First-principles data

Q: What does r²SCAN+U give for Mg3CoAl2O8 (space group No. 12)?
A: The magnetic moment is 0.00 μB/atom.